Simulation summary

With DFT (PBEsol), we obtain for orthorhombic Ag2AuCo [No. 25] (ferromagnetic (100) planes stacked antiferromagnetically) a volume of 15.3 Å3/atom. With MACE-MPA-0 (machine-learned potential), we obtain for orthorhombic Ti2TaHfSi4 [No. 25] (3 GPa) a volume of 15.3 Å3/atom.